{"formula": "PrSeCl", "sg": "P4/nmm", "xc": "r²SCAN", "remark": "doubtful", "electron effective mass [m_0]": 3.66}
{"formula": "diphosphorus trisulfide", "sg": "P2₁/c, No. 14", "case": "keeping the As₂S₃ lattice", "xc": "r²SCAN+D3(BJ)", "electron effective mass [m_0]": 1.22}
{"formula": "MgPb₃S₄", "sg": "C2/m, No. 12", "case": "(001) in-plane biaxial strain of +1%", "xc": "LDA", "electron effective mass [m_0]": 0.25}
{"formula": "C₁₈H₁₀Cl₂O₂S₂", "sg": "P1̄, No. 2", "case": "1 GPa", "xc": "vdW-DF-cx", "remark": "doubtful", "electron effective mass [m_0]": 5.41}
{"formula": "orthorhombic beryllium silicon nitride", "sg": "Pna2₁, No. 33", "case": "(010) in-plane biaxial strain of -0.5%", "xc": "HSE06", "electron effective mass [m_0]": 0.45}
{"formula": "Cs₂PbHgCl₆", "sg": "Fm3̄m, No. 225", "case": "uniaxial [111] strain of -2.4%", "xc": "PBEsol", "remark": "doubtful", "electron effective mass [m_0]": 0.27}
{"formula": "NaAgTa₂N₄", "sg": "C2, No. 5", "case": "chemically ordered, C2", "xc": "r²SCAN", "electron effective mass [m_0]": 0.58}
{"formula": "AuP₃O₈", "sg": "C2/m, No. 12", "xc": "r²SCAN", "electron effective mass [m_0]": 0.62}